First-principles data

the reaction Rh(EtCp)(cod)* + O* → Rh(cyclo[C(CHCH3)CHCHCHCH])(cod)* + OH* on Rh(211) (cod: 1,5-cyclooctadiene) was studied in rev-vdW-DF2 (remark: this method missed its lab check; an adsorbate's ring lies on the surface, and has nearly left its metal; the barrier may be far too high, as the path may not begin at the reactant's lowest pose), where its activation barrier from the separately adsorbed reactants equals 1.41 eV.
La on Ta's site in TaN (space group P-6m2) (rich limits set by the pure elements or spontaneous vacancies, ignoring other compounds) was studied in r²SCAN (remark: not checked against measurements; a structure wasn't relaxed in its final electronic state; may not be converged with the cell's size), where its solution energy (Ta-rich, La from bulk La) equals 4.92 eV and its solution energy (N-rich, La from bulk La) equals 2.26 eV.
Within HSE06 on r2SCAN+rVV10 geometries, wurtzite AlN co-doped with Zn (8.33% of cation sites) and Hf (8.33% of cation sites) ((0001) film at -2% biaxial strain, one quasi-random Al40Zn4Hf4N48 cell, lowest unconstrained path found for polarization reversal in 48 formula units) is found to have a calculated band gap (at the transition state) of 3.50 eV.
Within r2SCAN+rVV10, the reaction Al-O + H2O → Al-OH + H-O of one molecule with one Al-O bond in a-LaAlO3 (at one 1.71 Å bond picked for a low transition state, with the attacked Al bonded to 4 O, and the leaving O to 1 Al and 2 La at angles of 128° and 130° to the bond, with the molecule beside it, before it reacts) (remark: a learned potential made the glass; other bonds change too) is found to have a Bader charge of the attacked Al of 2.46 e, a Bader charge of the leaving O of -1.59 e, a Bader charge of the molecule's O of -1.38 e and a Bader charge of the transferred H of 0.66 e.
A loss peak (mostly the Ge-H stretch of GeH bonded to three Ge; the higher in wavenumber of 2 such) in the infrared difference spectrum (after less before, reacting groups only, field normal to the surface, 20 cm-1 line width) of the step B2H6(g) → BH3* + BH3(g) (at two bonded surface atoms (bare Ge and bare Ge)) on otherwise H-covered Ge(110) (1.4 nm² cell) was studied in r2SCAN+rVV10 (remark: not checked against measurements; the product may have lower forms), where its infrared intensity lost (per cell, as that of one line of the same height) equals 3.2 km/mol.
A Cr_Hf center in ordered Hf0.5Zr0.5O2 (space group No. 7) (polar orthorhombic phase, Hf and Zr in alternate (001) planes, charge 0, spin 1, about C1 symmetry) was studied in PBEsol on HSE06 geometries, where its net spin on all the Cr atoms equals 1.93 electrons, its net spin on all the Hf atoms equals 0.01 electrons, its net spin on all the O atoms equals 0.02 electrons and its net spin on all the Zr atoms equals 0.03 electrons.
the addition channel of the gas-phase WOF4 + HCOOH reaction leading to W(HCOO)(OH)F4 was studied in ωB97X-D3(BJ) (remark: a species has a lower isomer), where its H-O distance (broken bond, in the product) equals 3.46 Å, its H-O Mayer bond order (broken bond, in the product) equals 0.00, its W-O distance (new bond in the product) equals 1.88 Å, its W-O Mayer bond order (new bond in the product) equals 1.12, its H-O distance (new bond in the product) equals 0.96 Å and its H-O Mayer bond order (new bond in the product) equals 0.93.
the reaction Ni(CH2CHCH2)Cp(g) + 2 SiH3Cl(g) → NiSi(s) + CpH(g) + CH3CHCH2(g) + SiCl2(g) + 2 H2(g) was studied in CCSD(T) with measured sublimation enthalpies and rev-vdW-DF2's formation energy of the solid, where its reaction enthalpy at 298 K equals -0.32 eV.
Within BEEF-vdW on rev-vdW-DF2 geometries, an ordered monolayer of the alkyne C6H10 (R-C≡CH → RCC* + ½ H2, R = butyl) on pristine NiAl(110) (remark: this kind of calculation missed its lab check) is found to have a packing density with the lowest energy per molecule (out of 3.46 and 4.33) of 4.33 molecules/nm².
Within r²SCAN, a Ga atom (with a share of the trapped electrons; neighbours O at 1.87, 1.87 and 2.04 Å; nearest metal Zn at 2.40 Å; 1.45 Å from the defect) at an O vacancy with one H 2.7 Å away (charge -1; as H on metal; the missing O was bonded to 1 Ga and 2 Zn; the metals nearest to the vacant site are Ga at 1.4 Å, Zn at 1.8 Å, Ga at 2.9 Å, Zn at 3.4 Å and Ga at 3.7 Å) in amorphous InGaZnO4 with a low mass density of 5.53 g cm⁻³ (remark: such values missed their lab check; a learned potential made the glass; metals trap two of the electrons, and in HSE06 such forms are almost never as stable as charge +1) is found to have a quadrupole coupling C_Q of ⁷¹Ga of -29.7 MHz and a field-gradient asymmetry η of 0.80.
Within PBEsol, the Mn solute atom at the (0001) surface of Ru (space group No. 194) (unreconstructed, with the B step (close-packed, with a triangular microfacet), on the vicinal (01-19) surface with terraces 10.5 Å wide on average, between A and B steps in turn, one Mn per 8.1 Å of step, with Mn in place of a top-layer Ru atom at the step's foot) is found to have a magnetic moment of Mn of 1.9 μB.
Within RPBE on r2SCAN geometries, a Zn_Si center in Pd2Si (space group No. 189) (the lowest of the inequivalent sites, rich limits set by the pure elements or spontaneous vacancies, ignoring other compounds) (remark: not checked against measurements) is found to have a solution energy (Pd-rich, Zn from bulk Zn) of -1.54 eV and a solution energy (Si-rich, Zn from bulk Zn) of 0.44 eV.